| compound | system | functional | remark | vertical level above valence band of amorphous InGaZnO4 (charge +1 to 0) [eV] | relaxation energy after the vertical transition (charge +1 to 0) [eV] | vertical level above valence band of amorphous InGaZnO4 (charge 0 to +1) [eV] | relaxation energy after the vertical transition (charge 0 to +1) [eV] | mass-weighted displacement ΔQ between the charge states (+1/0) [amu^½ Å] |
|---|---|---|---|---|---|---|---|---|
| vacant O site near the boundary between non-crystalline SiO2 and non-crystalline InGaZnO4 | 0.1 Å from interface 2 in a-SiO2, coordinated by 2 In and 1 Si | hybrid DFT (HSE06) | one site in one model; a metastable level; this method missed its lab check; includes rebonding | 3.45 | 2.12 | 0.09 | 1.23 | 19.0 |